Simulation summary

Formula	Space group	Method	Result
AgAuSb	P4/nmm, tetragonal	PET-MAD-S 1.6 (machine-learned potential)	highest Γ-point phonon frequency of the simulation cell 155.0 cm-1
Al4CO2S2	Cmc21, orthorhombic	HSE	highest Γ-point phonon frequency of the simulation cell 851.6 cm-1
Cd2SSeTeZn	Cc, monoclinic	HSE	highest Γ-point phonon frequency of the simulation cell 288.7 cm-1; formation energy referenced to the Cmc21 phases of Cd2ZnSeTe2 and Cd2ZnSeS2 9.087 meV per atom
ordered Zn0.25Cd0.75Te	P-43m, cubic	GGA-PBEsol	highest Γ-point phonon frequency of the simulation cell 165.8 cm-1; formation energy referenced to the F-43m phases of CdTe and ZnTe 6.686 meV per atom